Simulation summary

Crystal & Case & Theory & Remark & Adsorption-induced deformation energy of the surface [eV] & Adsorbate preparation energy [eV] & E$_{int}$ between the deformed adsorbate and surface [eV] & Nonlocal dispersion component of E$_{ads}$ [eV] & ΔZPE of adsorption [eV] & Highest-frequency harmonic mode of the adsorbate [cm^-1] \\
\hline
SO$_2$ adsorbed on the α-cristobalite SiO$_2$ (101) surface with 2.4 OSiMe3 nm⁻² and 2.4 OH nm⁻² & coverage 0.61 per nm², intact & r2SCAN+rVV10 & distant slab atoms move, so it may depend on the cell's size; one of several forms of this termination; at best metastable, as a reacted form is lower in r2SCAN+rVV10 & 0.13 & 0.01 & -0.69 & -0.26 & 0.04 & 1330 \\